r2SCAN run on rhombohedral Nb24Al27Co (R-3m, No. 166) finished: unit cell dimension a = 10.33 Å, c lattice constant = 27.26 Å
r2SCAN run on CoCu3 (C2/m) finished: minimum interatomic distance = 2.485 Å
PBEsol+DMFT run on tetragonal MnGaAl (P4_2/mmc, No. 131), neutral Ga-site vacancy, 24-atom cell finished: largest long-lived d-shell local moment in the paramagnetic state = 2.072 μB, largest instantaneous d-shell magnetic moment = 2.676 μB
r2SCAN run on hexagonal Ti10Ga3As3 (P-62m, No. 189), neutral Ti self-interstitial, 48-atom cell finished: largest host-atom relaxation distance = 0.274 Å
r2SCAN+D3(BJ) run on monoclinic GeSi2C3 (Cm, No. 8) finished: computed maximum bandgap in the neighbourhood of the Fermi energy = 0.712 eV, computed electronic gap between occupied and empty levels = 0.712 eV
PBEsol run on cubic V (vanadium) (Pm-3n, No. 223), (001) surface plane, 8.9 Å film finished: work function = 4.36 eV [measured: V (Im-3m): work function = 4.3 eV (bulk)]
HISS run on tetragonal Sc4RuPd3(110) surface (P4/mmm, No. 123), 11.3 Å film finished: work function = 3.83 eV
PBEsol run on triclinic ZrTa3Si4C8 (P1, No. 1) finished: computed band gap = 0.00 eV
r2SCAN+SOC run on triclinic Ta6SbAs8P3 (P1, No. 1), close pair (remark: doubtful: it includes the strain energy of another functional's geometry) finished: energy of the pair relative to the two isolated defects = -0.049 eV
MACE-MPA-0 (machine-learned potential) run on rhombohedral Cr2Rh2C(10-11) surface (R-3m, No. 166), 4.7 Å film finished: surface formation energy = 2.18 J/m^2
LDA run on orthorhombic BaSrMgAs2 (Cmc2_1, No. 36) finished: orientationally averaged effective hole mass (harmonic average) = 0.764 mₑ
PBEsol run on orthorhombic MgPtPdAg (Pmmm, No. 47), neutral Pt-site vacancy, 32-atom cell, from the pure elements finished: defect formation energy = 1.48 eV